crystal & space group & method & result \\
\hline
Na5Hf2F13 & C2/m & r2SCAN & Hf–F nearest-neighbor distance 2.04 Å; Na–F nearest-neighbor distance 2.28 Å \\
tetragonal Ca$_{2}$RhIr$_{3}$As$_{4}$ & P$\bar{4}$m2, no. 115 & r2SCAN & Ir–As nearest-neighbor distance 2.42 Å; Rh–As nearest-neighbor distance 2.52 Å; Ca–As nearest-neighbor distance 3.22 Å \\